Computed values

| Compound | Space group | Case | Method | Remark | Result | observed |
|---|---|---|---|---|---|---|
| SrMg2Zn2 | I4/mmm, tetragonal | neutral zinc vacancy, 25-atom simulation cell | r²SCAN+SOC | - | mean density of states in a window of roughly ±0.4 eV centred on EF 0.574 states/eV per atom | - |
| Ga5AlP4As2 | Pm | Pb substituting for Ga (site 3 of 5), 10% Pb | r²SCAN | - | cell length a 6.813 Å; lattice parameter b 3.967 Å; lattice parameter c 9.699 Å; mean distance between the dopant and its 4 nearest neighbours 2.675 Å; volumetric strain based on volume per atom 3.572 % | - |
| CrRu5Si4 | P4/mmm, tetragonal | neutral chromium vacancy, 40-atom simulation cell | GGA-PBEsol | not the ground state; doubtful | mean density of states in a window of roughly ±0.4 eV centred on EF 0.384 states/eV per atom | - |
| Mg9Si5 | P63/m | In substituting for Mg (4-fold site), 1 in 18 | r²SCAN+SOC | doubtful: it includes the strain energy of another functional's geometry | substitutional energy 0.88 eV | - |
| CrRu3 | P63/mmc | - | r²SCAN | - | mean atomic volume 13.1 Å3/atom | - |
| ordered Mg1.5Zn0.5In | P4/mmm, tetragonal | (110) slab, 6.7 Å thick film | GGA-PBEsol | - | specific surface energy 0.71 J/m² | - |
| Rh3Cu | R-3m | - | MACE-MPA-0 (machine-learned potential) | - | shear modulus (VRH average) 102.2 GPa; Hill-averaged Young's modulus 265.8 GPa; elastic modulus C11 404.2 GPa; elastic modulus C12 158.7 GPa; elastic modulus C13 124.3 GPa; elastic modulus C33 383.2 GPa | - |
| Cu3Nb2O8 | P-1 | Co substituting for Nb, 1 in 4 | GGA-PBEsol | not the ground state | cell length a 5.145 Å; lattice parameter b 5.323 Å; lattice parameter c 5.878 Å; mean distance between the dopant and its 6 nearest neighbours 1.899 Å; volumetric strain based on volume per atom -4.050 % | - |
| La2PtGa | P21/m | (010) surface, 6.5 Å film | PET-MAD-S 1.6 (machine-learned potential) | - | specific surface energy 1.01 J/m² | - |
| Hf6MnSn2 | P-62m | Bi substituting for Sn, 1 in 6 | BLYP | - | mean density of states in a window of roughly ±0.4 eV centred on EF 0.936 states/eV per atom | - |
| W2NiB2 | Immm | S substituting for B, 1 in 14 | HSE | doubtful: it includes the strain energy of another functional's geometry | substitutional energy 3.35 eV | - |
| MgZn3Si2O8 | Imm2 | Al substituting for Mg, 1 in 4 | r²SCAN | - | cell length a 5.648 Å; lattice parameter b 5.795 Å; lattice parameter c 8.390 Å; mean distance between the dopant and its 4 nearest neighbours 1.827 Å; volumetric strain based on volume per atom 0.415 % | - |
| Sc3InCr2O12 | Amm2, orthorhombic | - | LDA+U | - | conduction-band effective mass 1.41 m0 | - |
| Rh3Sn | P6_3/mmc, hexagonal | neutral tin on the rhodium site, 24-atom simulation cell | r²SCAN | - | average nearest-neighbor outward relaxation at the defect site 0.032 Å; largest atomic shift in the host crystal 0.149 Å | - |
| Sr2Cu4GeAs3 | C222 | Hf substituting for Sr, 1 in 6 | WC | doubtful: it includes the strain energy of another functional's geometry | substitutional energy 2.37 eV | - |
| Zr6C5 | C2/m, monoclinic | - | mBEEF | doubtful: it includes the strain energy of another functional's geometry | heat of formation -0.97 eV per atom | - |
| BeTl2SiTe4 | I-42m, tetragonal | (100) slab, 12.5 Å thick film | HSE | - | calculated band gap Eg 0.96 eV | - |
| Fe2Ir5Ni2 | C2/m, monoclinic | - | GGA-PBEsol | not the ground state | lowest Γ-point phonon frequency excluding acoustic modes (imaginary reported as negative) 102.0 cm⁻¹ | - |
| B6C | R-3m, rhombohedral | gallium substituting for boron (next to 1 C), 1 out of 48 | SCAN+rVV10 | - | mean density of states in a window of roughly ±0.4 eV centred on EF 0.124 states/eV per atom | - |
| hcp Fe | P63/mmc | Ti substituting for Fe, 1 in 36 | r²SCAN | doubtful: it includes the strain energy of another functional's geometry | substitutional energy -5.00 eV | - |
| indium(III) phosphide | P4_2/mnm, tetragonal | (100) slab, 17.9 Å thick film | LDA | - | electron affinity χ 4.53 eV | InP (F-43m): electron affinity 4.3 eV ((100) face, cleaned and annealed surface, UV photoemission) |
| TaNbVW | F-43m | (110) surface, 4.5 Å film | r²SCAN+SOC | - | vacuum work function 4.56 eV | - |
| MgZn7S4Se4 | P3m1 | - | r²SCAN | - | cell length a 3.928 Å; lattice parameter c 25.79 Å | - |
| α-rubidium telluride | - | (010) slab, 11.0 Å thick film | HSE12s+SOC | - | calculated band gap Eg 1.98 eV | bulk Rb2Te (phase not stated): band gap 3.3 eV |